gaseous Bi(OtBu)⁺, doublet, cation of: (tert-butoxo)bismuth / ωB97X-D3(BJ) / zero-point energy: 3.423 eV
gaseous [(TaF5)2]⁺, doublet, cation of: tantalum pentafluoride dimer / ωB97X-D3(BJ) / zero-point energy: 0.649 eV
gaseous CrOF2, name: difluorooxochromium / ωB97X-D3(BJ) / zero-point energy: 0.199 eV
gaseous B(CF3)3⁻, doublet, anion of: tris(trifluoromethyl)borane / ωB97X-D3(BJ) / zero-point energy: 1.237 eV
gaseous HfCpF3, name: (cyclopentadienyl)trifluorohafnium / ωB97X-D3(BJ) / zero-point energy: 2.479 eV
gaseous Ru(allyl)Cl(CO), name: (allyl)(carbonyl)chlororuthenium / ωB97X-D3(BJ) / zero-point energy: 2.232 eV
gaseous IrOBr⁻, doublet, anion of: bromooxoiridium / ωB97X-D3(BJ) (remark: a ground state's spin is unsure) / zero-point energy: 0.081 eV
gaseous SbH2(SH)⁻, doublet, anion of: dihydrido(sulfanyl)antimony / ωB97X-D3(BJ) / zero-point energy: 0.551 eV / lowest harmonic wavenumber: 71 cm-1 / highest harmonic wavenumber: 2741 cm-1
gaseous W(CO)5(NH3)⁺, doublet, cation of: amminepentacarbonyltungsten / ωB97X-D3(BJ) / zero-point energy: 2.166 eV
gaseous NiClBr⁺, quartet, cation of: bromochloronickel / ωB97X-D3(BJ) (remark: a ground state's spin is unsure) / zero-point energy: 0.049 eV
gaseous La(OMe)3⁺, doublet, cation of: trimethoxolanthanum / ωB97X-D3(BJ) / zero-point energy: 3.283 eV
gaseous c-C5F8, name: octafluorocyclopentene / ωB97X-D3(BJ) / zero-point energy: 1.490 eV
gaseous Ti(NH2)2(NMe2), name: diamido(dimethylamido)titanium / ωB97X-D3(BJ) / zero-point energy: 3.542 eV
gaseous Nb(NH2)2⁺, triplet, cation of: diamidoniobium / ωB97X-D3(BJ) / zero-point energy: 1.367 eV / lowest harmonic wavenumber: 172 cm-1 / highest harmonic wavenumber: 3598 cm-1
gaseous CaI⁻, singlet, anion of: calcium monoiodide / ωB97X-D3(BJ) / zero-point energy: 0.014 eV / harmonic wavenumber: 221 cm-1
gaseous InBr2I⁺, doublet, cation of: dibromoiodoindium / ωB97X-D3(BJ) / zero-point energy: 0.059 eV
gaseous V(OMe)⁻, quartet, anion of: methoxovanadium / ωB97X-D3(BJ) / zero-point energy: 1.095 eV / lowest harmonic wavenumber: 106 cm-1 / highest harmonic wavenumber: 2992 cm-1
gaseous Nb(NtBu)F3⁺, doublet, cation of: (tert-butylimido)trifluoroniobium / ωB97X-D3(BJ) / zero-point energy: 3.611 eV
gaseous ZrCl2(NEtMe), name: dichloro(ethylmethylamido)zirconium / ωB97X-D3(BJ) / zero-point energy: 3.079 eV
gaseous AsCl2(NHtBu)⁺, doublet, cation of: (tert-butylamino)dichloroarsine / ωB97X-D3(BJ) (remark: the ion is at best metastable) / zero-point energy: 3.830 eV
gaseous RuOBr2⁻, doublet, anion of: dibromooxoruthenium / ωB97X-D3(BJ) / zero-point energy: 0.118 eV
gaseous InCl(NH2)⁺, singlet, cation of: amidochloroindium / ωB97X-D3(BJ) / zero-point energy: 0.715 eV / lowest harmonic wavenumber: 124 cm-1 / highest harmonic wavenumber: 3637 cm-1
gaseous TiCl3(OAc), name: (acetato)trichlorotitanium / ωB97X-D3(BJ) / zero-point energy: 1.535 eV
gaseous Ga(SiH3)2⁻, singlet, anion of: bis(silyl)gallium / ωB97X-D3(BJ) / zero-point energy: 1.269 eV
gaseous TaCl4(OPh)⁻, doublet, anion of: tetrachloro(phenoxo)tantalum / ωB97X-D3(BJ) / zero-point energy: 2.713 eV
gaseous TaCl4I⁻, doublet, anion of: tetrachloroiodotantalum / ωB97X-D3(BJ) / zero-point energy: 0.140 eV / lowest harmonic wavenumber: 30 cm-1 / highest harmonic wavenumber: 377 cm-1
gaseous NiCpH, name: (cyclopentadienyl)hydridonickel / ωB97X-D3(BJ) / zero-point energy: 2.442 eV
gaseous MoCl3(NMe2), name: trichloro(dimethylamido)molybdenum / ωB97X-D3(BJ) / zero-point energy: 2.348 eV